First-principles data

crystal  symmetry  system  method  remark  result
beta-Si3N4  P63/m  Hg on Si's site, net spin 1 μB at charge -1 and 0 μB at charge -2  HSE06  such values missed their lab check  spectral width of the emission at T = 0 K (e⁻ capture, initial q = -1) 0.52 eV; spectral width of the emission at T = 0 K (h⁺ capture, initial q = -2) 0.49 eV
monoclinic hafnium oxide  No. 14  Te replacing O (Te_O), on O bonded to 4 Hf at 2.20 Å on average, magnetization 0 μB per cell at charge +4 and 1 μB per cell at charge +3  HISS  it has rearranged away from the named sites; one charge is never the lowest (negative U); an unsure charge correction; the host also self-traps holes; such values missed their lab check  spectral width of the emission at T = 0 K (h⁺ capture, initial q = +3) 0.57 eV
gallium nitride (GaN)  -  Pt replacing Ga (Pt_Ga), M_tot = 2 μ_B at q = +1, M_tot = 3 μ_B at q = 0  r2SCAN  such values missed their lab check  spectral width of the emission at T = 0 K (e⁻ capture, initial q = +1) 0.37 eV
4H-silicon carbide  -  interstitial Ta (Ta_i), M_tot = 1 μ_B at q = +2, M_tot = 0 μ_B at q = +1  r2SCAN  such values missed their lab check  spectral width of the emission at T = 0 K (e⁻ capture, initial q = +2) 0.32 eV; spectral width of the emission at T = 0 K (h⁺ capture, initial q = +1) 0.32 eV
silicon (Si)  -  Fe on a lattice site (Fe_Si), M_tot = 4 μ_B at q = 0, M_tot = 5 μ_B at q = -1  r2SCAN  the spin is unsure; such values missed their lab check  spectral width of the emission at T = 0 K (e⁻ capture, initial q = 0) 0.09 eV; spectral width of the emission at T = 0 K (h⁺ capture, initial q = -1) 0.06 eV